Simulation summary

monoclinic hafnium dioxide (P2_1/c, monoclinic), niobium–vacancy defect pair (NbHf–VO), charge 0, spin 1/2, on the O site with 4 Hf at a mean 2.20 Å, about C1 symmetry, nucleus: Hf with 6 O at 2.02 to 2.26 Å, 3.33 Å from the atom with the most spin by HSE06 hybrid DFT (remark: hardly checked against measurements for such a metal; the isotropic part lacks core polarization) → principal ¹⁷⁷Hf hyperfine value (smallest in size) -11.4 MHz, principal ¹⁷⁷Hf hyperfine value (middle in size) -12.3 MHz, principal ¹⁷⁷Hf hyperfine value (largest in size) -15.5 MHz